Simulation summary

With DFT-r2SCAN, we obtain for tetragonal Sr2HfSnO6 in P4/m an orientationally averaged effective hole mass (harmonic average) of 1.138 m₀.

With DFT-r2SCAN, we obtain for PbZrO2Se in P4/mmm (at 5 GPa) an orientationally averaged effective hole mass (harmonic average) of 0.179 m₀.

With DFT-r2SCAN, we obtain for trigonal Cs4Au6S5 in P31m an electron effective mass of 0.67 m₀.

Calculations on tetragonal Mg2YTaO6 in P4/mmm with DFT-PBEsol (remark: without LO-TO splitting) yield a highest-frequency Γ mode without LO–TO splitting of 852 cm-1.

With DFT-PBE, we obtain for orthorhombic FeIn2 in Fmmm (lattice parameters set to FeSn2 values) a magnetic moment of 0.00 Bohr magnetons per atom.

Calculations on orthorhombic CaSrTi2O6 in Amm2 with DFT-HSE06 yield a calculated minimum direct band gap of 3.895 eV.

Calculations on monoclinic H2CoO2 in Cm (lattice parameters set to H2CdO2 values) with DFT-PBEsol yield a magnetic moment of 0.60 Bohr magnetons per atom.

With LAK, we obtain for tetragonal In2ScAlN4 in I-4 (lattice parameters set to In2GaAlN4 values) a calculated band gap of 2.60 eV.